First-principles data

Task: estimate the the relaxation of a second structure type (r²SCAN) result for cubic BaI2 (barium iodide) in Fm-3m.
Answer: electronic energy gap (DFT, rutile-type structure) 4.32 eV